Calculated properties

Ag1 O9 P3 Sr1 (P-1) by r2SCAN -> bulk modulus divided by modulus of rigidity 2.42, longitudinal sound velocity v_L 4.90 km/s, shear wave velocity 2.53 km/s, v_m 2.83 km/s, Debye temperature (Θ_D) 354 K, amorphous limit of the lattice thermal conductivity 0.98 W/m·K
As3 Ca1 Rh4 Sr2 (P-4m2) by r2SCAN (remark: metallic, and in good metals electrons carry most of the heat) -> bulk modulus divided by modulus of rigidity 2.29, longitudinal sound velocity v_L 4.71 km/s, shear wave velocity 2.47 km/s, v_m 2.77 km/s, Debye temperature (Θ_D) 306 K, amorphous limit of the lattice thermal conductivity 0.74 W/m·K
HfGeF6 (Fm-3m) by r2SCAN -> bulk modulus divided by modulus of rigidity 3.67, longitudinal sound velocity v_L 4.72 km/s, shear wave velocity 2.11 km/s, v_m 2.38 km/s, Debye temperature (Θ_D) 265 K, amorphous limit of the lattice thermal conductivity 0.70 W/m·K
N3 O1 Ti3 (I-43m) by r2SCAN (remark: metallic, and in good metals electrons carry most of the heat) -> bulk modulus divided by modulus of rigidity 1.40, longitudinal sound velocity v_L 8.74 km/s, shear wave velocity 5.29 km/s, v_m 5.85 km/s, Debye temperature (Θ_D) 791 K, amorphous limit of the lattice thermal conductivity 2.2 W/m·K
Ni1 Rh1 Ta4 (I422) by r2SCAN (remark: metallic, and in good metals electrons carry most of the heat) -> bulk modulus divided by modulus of rigidity 3.00, longitudinal sound velocity v_L 4.75 km/s, shear wave velocity 2.28 km/s, v_m 2.56 km/s, Debye temperature (Θ_D) 301 K, amorphous limit of the lattice thermal conductivity 0.81 W/m·K
Nd2MgRuO6 (P21/c) by r2SCAN -> bulk modulus divided by modulus of rigidity 3.09, longitudinal sound velocity v_L 5.85 km/s, shear wave velocity 2.78 km/s, v_m 3.13 km/s, Debye temperature (Θ_D) 406 K, amorphous limit of the lattice thermal conductivity 1.2 W/m·K
KAl2Br7 (P21/c) by r2SCAN+rVV10 -> bulk modulus divided by modulus of rigidity 2.24, longitudinal sound velocity v_L 2.27 km/s, shear wave velocity 1.20 km/s, v_m 1.34 km/s, Debye temperature (Θ_D) 124 K, amorphous limit of the lattice thermal conductivity 0.25 W/m·K
In1 Zn1 Zr3 (P21/m) by r2SCAN (remark: metallic, and in good metals electrons carry most of the heat) -> bulk modulus divided by modulus of rigidity 3.36, longitudinal sound velocity v_L 4.51 km/s, shear wave velocity 2.08 km/s, v_m 2.35 km/s, Debye temperature (Θ_D) 253 K, amorphous limit of the lattice thermal conductivity 0.64 W/m·K
Bi1 F6 Rh1 (R-3) by r2SCAN -> bulk modulus divided by modulus of rigidity 1.52, longitudinal sound velocity v_L 2.85 km/s, shear wave velocity 1.69 km/s, v_m 1.87 km/s, Debye temperature (Θ_D) 227 K, amorphous limit of the lattice thermal conductivity 0.58 W/m·K
C12H18Dy2N2NiO20 (P-1) by r2SCAN+U+rVV10 -> bulk modulus divided by modulus of rigidity 2.78, longitudinal sound velocity v_L 3.75 km/s, shear wave velocity 1.85 km/s, v_m 2.08 km/s, Debye temperature (Θ_D) 283 K, amorphous limit of the lattice thermal conductivity 0.87 W/m·K
Ba1 Se4 Si1 Sr1 (P21/m) by r2SCAN+rVV10 -> bulk modulus divided by modulus of rigidity 2.17, longitudinal sound velocity v_L 3.47 km/s, shear wave velocity 1.86 km/s, v_m 2.07 km/s, Debye temperature (Θ_D) 201 K, amorphous limit of the lattice thermal conductivity 0.42 W/m·K
Ta6Nb2Au (C2/m) by r2SCAN (remark: metallic, and in good metals electrons carry most of the heat) -> bulk modulus divided by modulus of rigidity 3.40, longitudinal sound velocity v_L 4.26 km/s, shear wave velocity 1.96 km/s, v_m 2.21 km/s, Debye temperature (Θ_D) 251 K, amorphous limit of the lattice thermal conductivity 0.67 W/m·K
cesium tetraperoxotantalate (I-42m) by r2SCAN -> bulk modulus divided by modulus of rigidity 2.50, longitudinal sound velocity v_L 3.03 km/s, shear wave velocity 1.55 km/s, v_m 1.73 km/s, Debye temperature (Θ_D) 193 K, amorphous limit of the lattice thermal conductivity 0.48 W/m·K
Br1 Cl7 Nb3 (Cm) by r2SCAN+rVV10 -> bulk modulus divided by modulus of rigidity 1.74, longitudinal sound velocity v_L 3.69 km/s, shear wave velocity 2.11 km/s, v_m 2.34 km/s, Debye temperature (Θ_D) 245 K, amorphous limit of the lattice thermal conductivity 0.54 W/m·K
diindium pentatelluride(I) (Cc) by r2SCAN+rVV10 -> bulk modulus divided by modulus of rigidity 1.80, longitudinal sound velocity v_L 2.37 km/s, shear wave velocity 1.34 km/s, v_m 1.49 km/s, Debye temperature (Θ_D) 135 K, amorphous limit of the lattice thermal conductivity 0.26 W/m·K
B5 Na3 O10 Sr1 (P-1) by r2SCAN -> bulk modulus divided by modulus of rigidity 2.45, longitudinal sound velocity v_L 5.58 km/s, shear wave velocity 2.87 km/s, v_m 3.21 km/s, Debye temperature (Θ_D) 422 K, amorphous limit of the lattice thermal conductivity 1.2 W/m·K